ZnSiP2 (Aem2) / DFT-HSE06 / computed energy band gap: 0.87 eV [observed: ZnSiP2 (I-42d): band gap = 2.13 eV (77 K, pseudodirect or indirect, weak, E perpendicular to c, possibly defect-related, absorption)]
Ni2Sc7Te2 (Imm2) / DFT-r2SCAN / lattice constant a: 3.670 Å / lattice parameter b: 14.35 Å / c: 8.998 Å / D_calc: 4.816 g/cm3 / mean nearest-neighbour distance: 2.713 Å / minimum distance from Ni to its nearest neighbors: 2.592 Å
NiPdFeMn (P2/m) / PBEsol+DMFT (remark: not the ground state) / maximum PM-phase persistent d-shell moment: 3.614 μ_B / maximum instantaneous local moment of a d shell: 3.755 μ_B
Sn4WC5 (P3m1) / DFT-r2SCAN / lattice constant a: 3.494 Å / c: 14.59 Å / D_calc: 7.737 g/cm3 / mean nearest-neighbour distance: 2.129 Å
Au3Sr4Sb (I4/mmm), -1% biaxial strain in the (001) plane / DFT-HSE06 / volume: 29.3 A^3/atom
FeCo2Ga (P4/mmm) / DFT-HSE06 / electronic density of states near the Fermi level (within about 0.2 eV): 0.254 states/eV per atom / spin polarisation near the Fermi level: -7.81 % / largest local spin magnetic moment μ_spin: 3.155 μ_B
Sc5SnTe4 (I4/m) / PET-OMat-S (machine-learned potential) / formation energy: -1.03 eV per atom
InCs3F4 (R3m) / AM05 / directional harmonic mean hole mass ⟨1/m_h*⟩⁻¹: 3.024 mₑ
Ti3W3CN5 (P3m1) / OFR2 / electronic density of states near the Fermi level (within about 0.4 eV): 0.445 states/eV per atom
In6Cr6P2N (C2/m) / DFT-r2SCAN / Cr-site bond distance averaged over the first neighbor shell: 2.076 Å
Rb2LaReN4 (I-4) / DFT-PBEsol / frequency of the lowest Γ-point optical mode (negative values denote imaginary frequencies): -33.07 cm^-1
Mo3TiSi2C6 (P3m1) / BEEF-vdW / volume: 12.1 A^3/atom
SnAu (P4/mmm) / DFT-PBEsol / bulk modulus B_0: 92 GPa
α-SnWO4 / DFT-HSE06 / longest Sn bond length in the first coordination shell: 2.377 Å
TiW2Al5 (P4/mmm), +0.5% uniaxial strain along [110] / BEEF-vdW / electronic density of states near the Fermi level (within about 0.2 eV): 0.636 states/eV per atom / elastic strain energy: 0.292 meV/atom / uniaxial tensile stress (negative in compression): 1.200 GPa
Sn3TiS7Se (R3m) / PET-MAD-S 1.6 (machine-learned potential) (remark: without LO-TO splitting) / highest-frequency Γ mode without LO–TO splitting: 340 cm^-1